Relaxed structures from a DFT study of a free-standing (10-10) film of 12 cation layers cut from α (corundum, R-3c) Al2O3; indexed on a 4.8 × 4.8 × 13.0 Å cell, with 2 × (O replaced by 2 F) on each face per 62 Å² cell

They can include metastable forms, forms that only their symmetry keeps from distorting, and reference structures, such as a clean host or a free molecule. Many lattices were held, and may come from another functional. Learned potentials proposed many of the starting structures, and made any amorphous part.

A film (48 Al, 8 F and 68 O atoms), relaxed in r2SCAN+rVV10:
124
Lattice="4.7496 0 0 0 12.9631 0 0 0 31.5" pbc="T T F"
F 1.651 11.802 7.009
F 2.487 8.95 7.194
O 1.875 5.766 7.462
F 3.85 3.332 8.019
Al 2.433 7.326 8.031
Al 2.338 10.576 8.17
O 3.645 11.908 8.221
Al 2.249 0.116 8.313
O 0.755 1.053 8.323
Al 2.506 4.429 8.35
F 0.646 9.849 8.292
O 4.125 7.489 8.43
Al 0.032 2.345 9.42
O 3.261 1.145 9.495
O 1.539 3.433 9.496
O 1.544 11.848 9.515
Al 4.668 12.692 9.462
O 3.276 5.342 9.63
O 1.486 7.6 9.579
Al 4.71 8.887 9.578
Al 4.705 6.377 9.721
O 3.07 9.718 9.681
O 0.735 1.14 10.821
Al 2.397 1.906 10.933
O 3.815 3.208 10.902
O 4.033 7.612 10.942
Al 2.348 11.06 10.947
Al 2.396 4.571 10.999
Al 2.363 8.436 10.994
O 0.897 9.718 10.973
O 3.988 11.917 11.045
O 0.771 5.449 11.076
O 1.651 3.257 12.161
O 3.084 9.749 12.224
Al 0.009 0.265 12.27
Al 4.743 4.07 12.286
Al 4.733 10.587 12.322
O 1.438 11.901 12.316
O 3.102 1.089 12.419
O 3.32 5.402 12.361
Al 0.016 6.735 12.397
O 1.66 7.573 12.467
O 0.746 5.409 13.593
O 4.019 11.897 13.574
O 0.922 1.101 13.67
Al 2.375 2.408 13.676
Al 2.387 6.257 13.723
O 3.832 7.575 13.734
Al 2.371 8.904 13.716
Al 2.375 12.733 13.675
O 4.024 3.25 13.783
O 0.721 9.738 13.813
O 3.103 1.094 14.933
Al 0.001 1.929 15.04
O 1.648 7.577 14.977
O 1.458 3.258 15.05
Al 0.005 4.571 15.065
Al 0.002 8.425 15.092
O 3.295 9.738 15.076
Al 0.001 11.06 15.055
O 3.11 5.416 15.196
O 1.649 11.898 15.166
O 4.019 3.256 16.305
O 0.73 9.738 16.334
Al 2.377 0.248 16.409
Al 2.374 4.101 16.437
Al 2.378 10.575 16.445
O 3.834 11.898 16.424
O 0.731 1.095 16.524
O 0.921 5.414 16.451
Al 2.378 6.743 16.461
O 4.026 7.578 16.568
O 3.105 5.422 17.718
O 1.658 11.898 17.688
O 3.296 1.097 17.767
Al 4.742 2.416 17.778
Al 0.004 6.264 17.825
O 1.457 7.571 17.831
Al 0.004 8.902 17.825
Al 0.008 12.731 17.785
O 1.633 3.263 17.909
O 3.11 9.739 17.926
O 0.719 1.099 19.034
Al 2.363 1.937 19.104
O 3.809 3.269 19.14
O 4.026 7.582 19.081
Al 2.386 4.602 19.215
Al 2.37 8.407 19.23
O 0.941 9.734 19.184
Al 2.395 11.048 19.178
O 0.728 5.415 19.34
O 4.045 11.886 19.276
O 1.609 3.223 20.426
Al 0.016 0.236 20.506
Al 4.733 4.1 20.503
O 3.14 9.718 20.455
O 1.482 11.917 20.527
O 3.096 1.06 20.559
O 3.315 5.464 20.599
Al 4.732 6.766 20.568
Al 0.031 10.575 20.553
O 1.644 7.532 20.679
Al 2.423 2.294 21.781
O 4.058 11.916 21.819
O 0.893 1.071 21.922
O 3.853 3.33 21.872
Al 2.419 12.748 21.922
O 0.841 5.238 22.005
O 3.867 7.527 22.005
Al 2.46 8.943 22.038
O 0.834 9.788 21.985
Al 2.348 6.327 22.08
O 3.003 1.182 23.071
Al 4.623 4.243 23.151
O 1.624 7.619 23.177
Al 0.13 8.555 23.187
F 1.733 11.785 23.208
O 3.483 9.726 23.279
Al 0.041 11.058 23.33
Al 4.696 1.345 23.47
F 3.28 5.34 23.482
O 0.506 2.906 24.039
F 4.642 12.684 24.306
F 0.727 9.832 24.491

A film (48 Al, 8 F and 68 O atoms), relaxed in r2SCAN+rVV10:
124
Lattice="4.7496 0 0 0 12.9631 0 0 0 31.5" pbc="T T F"
F 1.578 11.82 7.019
F 3.145 3.456 7.215
F 2.348 8.957 7.177
O 1.344 5.849 7.912
Al 2.302 7.396 8.097
Al 2.255 10.589 8.181
O 3.588 11.913 8.194
Al 2.218 0.141 8.305
Al 2.279 4.399 8.276
F 0.563 9.866 8.334
O 0.707 1.049 8.363
O 4.007 7.505 8.375
O 3.351 5.183 9.441
Al 0.057 6.257 9.432
Al 4.624 12.631 9.441
O 3.247 1.163 9.502
O 1.5 3.381 9.53
O 1.517 11.857 9.517
Al 0.074 2.239 9.591
O 1.403 7.685 9.604
Al 4.634 8.852 9.609
O 3.015 9.737 9.676
O 0.752 1.113 10.878
O 3.827 3.181 10.907
Al 2.422 4.571 10.919
O 3.96 7.585 10.868
Al 2.404 1.902 10.97
O 0.788 5.452 10.986
Al 2.325 8.443 10.996
O 0.851 9.729 10.988
Al 2.311 11.053 10.952
O 3.956 11.918 11.04
O 1.665 3.256 12.149
O 3.054 9.747 12.22
Al 4.747 0.238 12.297
Al 0.014 4.083 12.271
O 3.32 5.395 12.29
Al 4.739 6.734 12.282
Al 4.704 10.574 12.329
O 1.417 11.894 12.328
O 3.102 1.077 12.432
O 1.628 7.567 12.445
O 0.735 5.395 13.54
O 4.002 11.885 13.576
O 0.916 1.094 13.675
Al 2.372 2.409 13.676
Al 2.375 6.247 13.673
O 3.816 7.558 13.685
Al 2.35 8.887 13.705
Al 2.36 12.727 13.683
O 4.023 3.248 13.765
O 0.701 9.726 13.809
O 3.095 1.089 14.933
Al 4.743 1.927 15.036
O 1.449 3.255 15.037
Al 4.745 4.571 15.033
O 1.632 7.563 14.951
Al 4.732 8.401 15.059
O 3.278 9.721 15.065
Al 4.739 11.041 15.057
O 3.096 5.408 15.16
O 1.636 11.887 15.163
O 4.01 3.251 16.29
O 0.716 9.725 16.321
Al 2.365 0.238 16.406
Al 2.365 4.095 16.419
O 0.91 5.407 16.425
Al 2.364 6.734 16.432
Al 2.364 10.561 16.435
O 3.821 11.886 16.418
O 0.721 1.088 16.518
O 4.012 7.565 16.543
O 3.093 5.412 17.694
O 1.646 11.888 17.68
O 3.286 1.089 17.759
Al 4.73 2.409 17.766
Al 4.743 6.254 17.803
O 1.445 7.56 17.81
Al 4.741 8.891 17.806
Al 4.746 12.723 17.778
O 1.622 3.256 17.894
O 3.097 9.727 17.913
O 0.707 1.09 19.025
Al 2.351 1.929 19.094
O 3.797 3.262 19.127
O 4.014 7.571 19.061
Al 2.375 4.594 19.197
Al 2.357 8.396 19.212
O 0.928 9.722 19.17
Al 2.383 11.037 19.169
O 0.717 5.406 19.321
O 4.032 11.876 19.267
O 1.597 3.214 20.412
O 3.128 9.707 20.441
Al 0.004 0.227 20.497
O 3.084 1.051 20.549
Al 4.722 4.092 20.489
Al 4.719 6.758 20.549
Al 0.019 10.565 20.54
O 1.469 11.907 20.518
O 3.303 5.456 20.582
O 1.632 7.522 20.663
Al 2.411 2.286 21.768
O 4.045 11.907 21.81
O 0.88 1.062 21.912
O 3.84 3.322 21.857
Al 2.406 12.739 21.913
O 0.83 5.228 21.989
O 3.855 7.517 21.989
Al 2.448 8.934 22.024
O 0.822 9.778 21.973
Al 2.336 6.318 22.065
O 2.991 1.175 23.06
Al 4.611 4.234 23.137
O 1.612 7.609 23.162
Al 0.117 8.544 23.173
F 1.721 11.775 23.199
O 3.471 9.715 23.266
Al 0.028 11.048 23.319
Al 4.684 1.336 23.46
F 3.269 5.332 23.468
O 0.492 2.898 24.027
F 4.63 12.675 24.297
F 0.713 9.82 24.481

A film (48 Al, 8 F and 68 O atoms), relaxed in r2SCAN+rVV10:
124
Lattice="4.7496 0 0 0 12.9631 0 0 0 31.5" pbc="T T F"
F 1.739 12.034 6.996
F 2.244 6.19 7.208
F 2.937 3.497 7.286
O 1.801 9.279 7.479
Al 2.375 7.747 8.012
Al 2.47 10.721 8.129
O 3.74 11.988 8.208
Al 2.309 0.232 8.284
Al 2.143 4.556 8.291
F 0.47 5.13 8.326
O 0.782 1.108 8.41
O 4.08 7.648 8.41
O 3.305 1.179 9.527
O 1.58 11.801 9.45
Al 4.732 12.7 9.486
Al 0.105 2.28 9.634
O 3.035 5.386 9.554
Al 4.584 6.281 9.59
O 1.454 7.608 9.591
O 1.583 3.329 9.672
Al 4.726 8.812 9.651
O 3.19 9.785 9.696
O 0.774 1.086 10.891
Al 2.408 1.957 10.948
O 3.839 3.228 10.92
O 4.003 7.576 10.91
O 0.935 9.725 10.933
Al 2.392 11.052 10.933
Al 2.33 4.576 10.986
Al 2.367 8.413 10.996
O 0.681 5.439 11.069
O 4.018 11.924 11.052
O 1.646 3.261 12.213
O 3.104 9.733 12.221
Al 0.007 0.245 12.315
Al 4.727 4.086 12.312
Al 0.006 10.58 12.319
O 1.461 11.877 12.316
O 3.112 1.095 12.43
O 3.275 5.396 12.355
Al 4.747 6.715 12.357
O 1.639 7.571 12.46
O 0.721 5.408 13.599
O 4.028 11.888 13.578
O 0.926 1.084 13.695
Al 2.372 2.405 13.697
Al 2.369 6.247 13.722
O 3.824 7.564 13.72
Al 2.376 8.891 13.713
Al 2.379 12.727 13.683
O 4.02 3.246 13.804
O 0.727 9.727 13.807
O 3.105 1.083 14.947
O 1.645 7.567 14.977
Al 0 1.923 15.058
O 1.452 3.249 15.071
Al 4.745 4.565 15.077
Al 4.748 8.406 15.086
O 3.298 9.726 15.076
Al 0.005 11.045 15.063
O 3.098 5.408 15.202
O 1.653 11.884 15.171
O 4.013 3.247 16.322
O 0.731 9.724 16.334
Al 2.375 0.236 16.42
O 3.835 11.884 16.432
O 0.73 1.083 16.539
Al 2.367 4.091 16.451
O 0.914 5.405 16.462
Al 2.373 6.733 16.464
Al 2.38 10.562 16.45
O 4.022 7.567 16.57
O 3.099 5.412 17.729
O 1.657 11.884 17.696
O 3.294 1.085 17.78
Al 4.737 2.405 17.794
Al 4.749 6.253 17.835
O 1.453 7.56 17.838
Al 0.003 8.891 17.827
Al 0.007 12.719 17.796
O 1.628 3.253 17.924
O 3.109 9.726 17.932
O 0.716 1.086 19.048
Al 2.359 1.924 19.118
O 4.023 7.57 19.089
O 3.805 3.257 19.156
Al 2.382 4.59 19.228
Al 2.367 8.394 19.239
O 0.939 9.722 19.191
Al 2.392 11.036 19.188
O 4.042 11.873 19.287
O 0.724 5.404 19.353
O 1.604 3.21 20.44
Al 0.012 0.223 20.52
Al 4.729 4.088 20.518
O 3.137 9.704 20.464
O 1.478 11.903 20.539
O 3.092 1.047 20.573
O 3.311 5.452 20.612
Al 4.727 6.755 20.577
Al 0.028 10.561 20.563
O 1.641 7.52 20.69
Al 2.419 2.281 21.794
O 4.054 11.903 21.832
O 0.888 1.057 21.936
O 3.848 3.317 21.887
Al 2.415 12.734 21.936
O 0.838 5.223 22.02
O 3.864 7.513 22.016
Al 2.456 8.93 22.048
O 0.83 9.774 21.997
Al 2.344 6.313 22.094
O 2.999 1.169 23.085
Al 4.62 4.228 23.167
O 1.62 7.606 23.189
Al 0.125 8.541 23.199
F 1.729 11.771 23.222
O 3.479 9.712 23.29
Al 0.036 11.044 23.342
Al 4.692 1.331 23.484
F 3.278 5.328 23.498
O 0.499 2.891 24.055
F 4.637 12.669 24.321
F 0.722 9.816 24.504
